According to DD-r2SCAN, N on O's site in InGaZnO4 [P2/m] (with its cations ordered, in its lowest form at each charge) (remark: not checked against measurements) has a relaxation volume for q = -1, EF at the VBM of 1.2 Å³, a relaxation volume (charge state -1, electron reservoir at the CBM) of -2.5 Å³, a ∂E^f/∂ε_biax, (001) plane, tensile ε > 0, q = -1, EF = VBM of -70 meV/% and a first derivative of the defect formation energy with respect to tensile strain, [100] uniaxial stress, q = -1, Fermi level pinned at the top of the valence band of -18 meV/%.
At the PBEsol on HSE06 geometries level, a carbon-on-oxygen substitution next to a tin-on-silicon substitution (CO–SnSi) in low quartz (O2Si) (charge +1, spin 1/2, about C1 symmetry, nucleus: Si with 4 O at 1.60 to 1.68 Å, 2.87 Å from the atom with the most spin) (remark: this charge is never the stable one) shows a spin density integrated over the atom's Voronoi cell of 0.013 electrons.